Simulation summary

[r2SCAN+rVV10] monolayer SnS in the SnS-type structure, at -2% strain along the zigzag axis with the other axis held, in a form with no polar shift, on the polar form's lattice (remark: not checked against measurements): energy relative to the polar form = 121.87 meV per 4-atom cell
[DFT-LDA] monolayer GeS (SnS type), at +4% strain along the zigzag axis with the other axis held, in a form with the cell's two metals shifted opposite ways, on the polar form's lattice (remark: not checked against measurements): energy relative to the polar form = 77.17 meV per 4-atom cell